Calculated properties

H-type lanthanum pyrosilicate (P-1, #2) (-1.6% uniaxial strain parallel to [010]) was studied in DFT-PBEsol, where its theoretical band gap equals 4.9 eV.
Within r2SCAN-L, Hf3Ta2WN6 (P3m1) (+3% uniaxial strain along [11-20]) is found to have a theoretical band gap of 0.0 eV.
rhombohedral CS14 (R-3m, #166) (biaxially strained by +1.5% in the (0001) plane) was studied in M06-2X, where its theoretical band gap equals 5.9 eV.
Within hybrid DFT (HSE06), SnGeO4 (Cmmm) (-2.4% biaxial strain in the (100) plane) is found to have a theoretical band gap of 3.4 eV.